DFT results

Crystal  Symmetry  System  Functional  Remark  Result  experiment
H⁻ + CF₃CH⁺ (rearranged) ion-pair channel of gas-phase CF₃CH₂ under electron impact  -  parent molecule: 2,2,2-trifluoroethyl radical  PBE0-D3(BJ)//ωB97X-D3(BJ)  not checked against measurements  thermodynamic threshold energy at 0 K 11.67 eV  -
Ge  Fd-3m  in uniaxial strain normal to (110), lateral lattice held  RPBE  -  true stress at 1.2% tensile strain 1.36 GPa; true stress at 3% tensile strain 3.18 GPa; true stress at 6% tensile strain 5.77 GPa; true stress at 9% tensile strain 7.72 GPa; true stress at 12% tensile strain 9.20 GPa; true stress at 15% tensile strain 10.4 GPa  -
amorphous oxide of In and Zn in the atomic ratio 1:1  -  O atom (neighbours Zn at 1.96 Å (which has 4 O), Zn at 2.02 Å (4 O), In at 2.26 Å (5 O), In at 2.27 Å (6 O); 2.52 Å from the defect) at an O vacancy (charge +2; the missing O was bonded to 2 In and 1 Zn; nearest metals In at 2.1 Å, Zn at 2.2 Å, In at 2.3 Å, Zn at 2.9 Å and In at 2.9 Å)  LAK on r2SCAN geometries  such values missed their lab check; a learned potential made the glass  nuclear quadrupole coupling constant C_Q of ¹⁷O -2.60 MHz; asymmetry ηQ of the quadrupole coupling tensor 0.43  -
gaseous ZrHF2  -  name: difluorohydridozirconium  ωB97X-D3(BJ)  -  ZPE correction 0.227 eV  -
a-InGaZnO₄ (cooling rate 3 K/ps)  -  Zn atom (with a share of the trapped electrons; neighbours O at 1.95, 1.99 and 2.04 Å; nearest metal Zn at 2.47 Å; 1.82 Å from the defect) at an O vacancy (charge 0; the missing O was bonded to 1 Ga and 3 Zn; nearest metals Ga at 1.6 Å, Zn at 1.8 Å, Zn at 1.8 Å, Zn at 3.1 Å and Ga at 3.4 Å)  r²SCAN  such values missed their lab check; a learned potential made the glass  zinc-67 quadrupolar coupling C_Q -16.0 MHz; asymmetry ηQ of the quadrupole coupling tensor 0.30  -
hydroxylated α-Al₂O₃(0001) (15.3 bridging OH/nm²)  -  band of the Mo-O stretch of O bonded to Al and Mo (one mode per cell) at the reacting site before the step O-H* + O-MoF5* → (O)2MoF4* + HF (earlier: MoF6 binds at O-H and loses F as HF), A_cell = 1.4 nm²  r2SCAN+rVV10  not checked against measurements  IIR per cell (E ⊥ surface) 160 km/mol  -
H interstitial in amorphous In-Ga-Zn-O (In:Ga:Zn = 1:1:2)  -  -  HSE06  a learned potential made the glass; not checked against measurements; the RPA puts such levels lower in energy; some of its traps are shallow in r2SCAN, and may ionise in a larger cell  sample-to-sample standard deviation of the ε(+1/-1) charge transition level, each charge state at its most stable site 0.20 eV  -
amorphous In₂O₃  -  O atom (bonded to 4 In; to 3 In without the defect; 2.95 Å from the defect) at an O vacancy holding one H (charge +1; as H on metal; the missing O was bonded to 3 In; nearest metals In at 2.2 Å, In at 2.2 Å, In at 2.3 Å, In at 3.8 Å and In at 3.8 Å)  r²SCAN  such values missed their lab check; a learned potential made the glass  nuclear quadrupole coupling constant C_Q of ¹⁷O -3.51 MHz; asymmetry ηQ of the quadrupole coupling tensor 0.86  -
amorphous Y2Si2O7  -  reaction Y-O + HF → Y-F + H-O of one molecule with one Y-O bond, at one 2.44 Å bond picked as typical, with the attacked Y bonded to 7 O, and the leaving O to 1 Si and 2 Y at angles of 102° and 136° to the bond  r2SCAN on r2SCAN+rVV10 geometries  the same calculation in r2SCAN+rVV10 missed its lab check on reaction energies; a learned potential made the glass; other bonds change too; the search is unsure in glasses with a metal; the molecule falls apart with no barrier  ΔEr with respect to the isolated gas molecule and the empty glass host (exothermic if < 0) -0.50 eV  -
SiH₃I/CoSi(100) with mixed Co/Si termination  -  -  detailed balance with unit sticking on rev-vdW-DF2  this method missed its lab check on binding energies; some starts fell apart, so it may be short-lived  log10(k_des/s⁻¹) at 200 °C -4.4; log10(k_des/s⁻¹) at 300 °C -0.7; log10(k_des/s⁻¹) at 400 °C 1.8  -
antipolar Pbca-HfO₂ with 12.5% of the host cations replaced by neodymium and 3.12% of the oxygen sites left vacant to compensate  -  0 GPa, Hf₂₈Nd₄O₆₂ quasirandom supercell, single configuration  r2SCAN+rVV10  -  V/N_cation 34.14 Å3  -
monoclinic Hf₀.₅Zr₀.₅O₂, space group P21/c, doped with aluminum (12.5% of cation sites) and containing 3.12% compensating oxygen vacancies  -  0 GPa, Hf₁₄Zr₁₄Al₄O₆₂ quasirandom supercell, single configuration  r2SCAN+rVV10  not checked against measurements  VRH bulk modulus 176 GPa; VRH shear modulus 91 GPa  -
quartz (silica)  P3₂21, trigonal  carbon–potassium defect pair (C_O–Kᵢ), charge 0, C1 symmetry, atom: the defect's C, with 3 Si as neighbours  r²SCAN  -  highest single-atom vibrational wavenumber with all other atoms frozen 910 cm^-1; Einstein-oscillator wavenumber ν̃_E for one atom vibrating along its second-stiffest axis in an otherwise rigid lattice 820 cm^-1; Einstein wavenumber along the softest principal axis (all other atoms fixed) 445 cm^-1  -
β-Si₃N₄(0001) (6.0 NH₂/nm², 6.0 NH/nm²)  -  Hf atom (in Cl2H3HfN2; bonded to 2 N and 2 Cl, and to 4 N of the surface) of the adsorbed product of the step N-HfCl3* + N2H4 → N-HfCl2(NHNH2)* + HCl (earlier: HfCl4 binds at N-H and loses Cl as HCl), θ = 0.67 nm⁻²  r2SCAN+rVV10  the product may have lower forms  minimum Hf–N bond length 2.14 Å; longest Hf–N bond length 2.30 Å; minimum Hf–Cl bond length 2.52 Å; longest Hf–Cl bond length 2.57 Å; shortest Hf–N_surf bond distance 2.14 Å; d_max(Hf–N_surf) 2.65 Å  -
initially bare rutile TiO2(110), after replacing 7.8 O per nm² by 2 Cl each  -  1.15 nm² cell  r2SCAN+rVV10  a rebuilt layer, which a real surface needn't reach; sensitive to the slab's thickness  initial mean Bader charge on lifted surface Ti with 4 bonds to added Cl 2.34 e; average Bader charge after modification on lifted surface Ti bonded to 4 added Cl 2.11 e; avg. Ti–O backbond length, pre-modification (only bonds left intact, raised surface Ti with 4 added Cl attached) 1.816 Å; average length of the remaining back bonds to O on the modified surface, for lifted surface Ti binding 4 added Cl 1.972 Å  -
H₂SO₄-mediated Si–O bond hydrolysis in Si(OSiH₃)(OH)₂–OSiH₃ (SiO₂ cluster model) in water  -  associative reaction path, 1 M etchant as a preformed complex, 3 added explicit waters  r2SCAN-D4/SMD//B3LYP-D4  this method missed its lab check  largest free energy barrier at 25 °C measured from the reactants or any preceding minimum 70.3 kJ/mol; log₁₀(k_TST/s⁻¹) per bond (25 °C, [preassociated etchant] = 1 M) 0.5  -
lead (Pb)  Fm3̄m, cubic  (3 3 2) surface plane, unreconstructed (111) vicinal  LDA on rescaled PBEsol geometries  not checked against measurements  surface energy γ 0.47 J m-2  Pb (Fm-3m): mean surface energy = 0.56 J/m² (generally measured just below melting point)
P at the Σ3(111)[11̄0] coherent twin boundary in fcc Cu  -  solute in place of Cu, solute density per area 6.02 nm⁻²  r²SCAN  the solute's site lies off the boundary plane  minimum P-Cu distance 2.53 Å; Bader charge on the phosphorus solute -0.56 e; change in grain boundary normal expansion with respect to the clean boundary 0.00 Å  -
wurtzite zinc oxide  P6₃mc, hexagonal  interstitial molybdenum, best-case growth conditions for incorporation, μ_Mo = -0.07 eV with the elemental standard state as zero  r2SCAN with HSE06 band edges  a lower state may be missing; an unsure finite-size correction; not checked against measurements  formation energy at the VBM for charge state +3 -1.75 eV  -
β-gallium oxide  -  carbon incorporated on the oxygen sublattice, 3-fold Ga-coordinated O site, mean distance 1.87 Å, total magnetic moment 1 μB for q = +1 and 0 μB for q = 0  r2SCAN + one-dimensional multiphonon theory with HSE06 coupling  one charge is never the lowest (negative U); other routes probably dominate; such values missed their lab check badly, and real capture can be far faster  direct non-radiative multiphonon capture cross-section for electrons at room temperature, defect initially in charge state +1 1.4e-16 cm²  -
isolated neutral B–Au atom pair  -  lowest-energy spin-unrestricted solution found  scalar-relativistic r2SCAN  -  number of excess majority-spin electrons at a distance of 0.5 Å 2; number of excess majority-spin electrons at a distance of 0.6 Å 2; number of excess majority-spin electrons at a distance of 0.7 Å 0.00; number of excess majority-spin electrons at a distance of 0.8 Å 0.00; number of excess majority-spin electrons at a distance of 0.9 Å 0.00; number of excess majority-spin electrons at a distance of 1 Å 0.00  -
Sn_5/ML-WSe₂ (ML = monolayer)  -  adsorbed without reacting with the surface  rev-vdW-DF2  the same calculation in r2SCAN+rVV10 missed its lab check  energy of the heaped or upright form less the flat-lying form -0.84 eV  -
cleavage of the Ge-H bond in GeH(GeH₃)₂-H (Ge cluster model) by aqueous HF₂⁻  -  explicit solvation by 4 extra waters, 1 molar etchant, direct channel, not via an adduct  r2SCAN-D4/SMD//B3LYP-D4  this method missed its lab check  ΔGRC relative to isolated reactants (T = 25 °C) 25.6 kJ/mol; ΔG‡ vs. separated reactants (Ge–F formation, Ge–H cleavage, H transfer, 25 °C) 123.3 kJ/mol; product-complex free energy at 25 °C, referenced to the free reactants 22.2 kJ/mol  -
Al_i in amorphous TiSi₂O₆  -  Fermi energy at midgap  r²SCAN  not checked against measurements; a learned potential made the glass; the cell was lower at charge +2, which isn't counted  energetically favored charge state 3 e  -
w-AlN:B with B at 16.7% of cation sites  -  (0001)-oriented film at +2% biaxial strain, single Al₄₀B₈N₄₈ special quasirandom structure, monodomain  LDA  not checked against measurements  elastic constant C11 385 GPa; elastic constant C12 122 GPa; elastic constant C13 122 GPa; elastic constant C33 342 GPa; elastic constant C44 132 GPa  -
hafnium oxide (HfO₂)  Pca2₁, orthorhombic  nitrogen incorporated on the oxygen sublattice, site 4a, local environment Hf: 3, O: 1, mean bond length at the site 2.21 Å  r²SCAN  -  minimum N–O interatomic distance in charge state +5 1.29 Å; magnitude of the N displacement from its lattice site for defect charge +5 1.86 Å; minimum N–O interatomic distance in charge state +4 1.35 Å; magnitude of the N displacement from its lattice site for defect charge +4 1.54 Å  -
gas-phase reaction Ag(iPr-amd) + H2O → Ag(OH) + HiPr-amd  -  iPr-amd: N,N'-diisopropylacetamidinato  ωB97M(2)//PBE0-D3(BJ)  not checked against measurements; the saddle lies below the separated products; the reactants first form a complex; the barrier from the reactants' complex may be much higher  enthalpy of activation at 298 K (one step, relative to separated reactants) -59.4 kJ/mol  -
anatase TiO₂ supercell of 16 formula units with 1 Al and 1 Ta substituting for Ti  -  lowest arrangement found, stress-free, space group Pmm2, the ideal anatase cell's axes a ≤ b, single domain at 0 K and fixed strain  LDA  the same calculation in r2SCAN+rVV10 missed its lab check  average static dielectric constant 38.7; static relative permittivity along the a axis 44.9; static dielectric constant along b 46.4; static k value in the c direction 24.7  -
ruthenium (Ru)  P6₃/mmc, hexagonal  aluminum diffusing by the vacancy mechanism, on the Ru sublattice, in a pair with one Ru vacancy  r²SCAN  this method missed its lab check on differences between solutes  Ea for diffusion, equilibrium cv 4.71 eV; activation energy for diffusion with a frozen-in vacancy concentration 1.89 eV  -
amorphous In-Ga-Zn-O (In:Ga:Zn = 2:2:1)  -  In atom (bonded to 6 O; to 5 O without the defect; 2.86 Å from the defect) at interstitial H (charge -1; as a hydroxyl; nearest metals Ga at 2.7 Å, In at 2.7 Å, In at 2.8 Å, In at 2.9 Å and In at 3.1 Å)  LAK on r2SCAN geometries  such values missed their lab check, which had only other elements; a learned potential made the glass; metals trap two of the electrons, and in HSE06 such forms are almost never as stable as charge +1  ¹¹⁵In quadrupolar coupling constant C_Q -205 MHz  -
amorphous oxide of In and Ga in the atomic ratio 1:2  -  O atom (bonded to 4 Ga; 2.42 Å from the defect) at interstitial H (charge -1; as H on metal; nearest metals Ga at 1.5 Å, Ga at 2.1 Å, In at 2.8 Å, Ga at 2.8 Å and In at 2.9 Å)  HSE06 on r2SCAN geometries  such values missed their lab check; a learned potential made the glass; usually not the lowest form at this charge  nuclear quadrupole coupling constant C_Q of ¹⁷O 2.06 MHz  -
amorphous In-Ga-Zn-O (In:Ga:Zn = 1:2:1)  -  In atom (bonded to 5 O and 1 H; to 6 O without the defect; 2.02 Å from the defect) at an O vacancy holding one H (charge +1; as H on metal; the missing O was bonded to 1 In, 2 Ga and 1 Zn; nearest metals Ga at 1.8 Å, In at 2.0 Å, Ga at 2.5 Å, Zn at 2.6 Å and Ga at 3.7 Å)  r²SCAN  not checked against measurements; a learned potential made the glass; without the cell's charged background, about 0.2 eV higher per unit of positive charge; with the core hole its sign may differ  initial-state In 1s core-level binding energy shift relative to the In average in the defect-free film 0.31 eV; defect-induced initial-state shift in the In 1s binding energy of the same atom 0.57 eV  -